Calculated properties

crystal  case  theory  remark  Ru self-interstitial formation energy [eV]
Ru self-diffusion along the coincidence interface of Ru(0001) with Al-terminated α-Al2O3(0001)  matched at 3:1 surface cells, rotated by 30°, Al2O3 strained by -1.6% and -1.6%  DFT-r2SCAN  this method missed its lab check; an idealized interface; the cell's two interfaces act on each other across the thin layer  4.09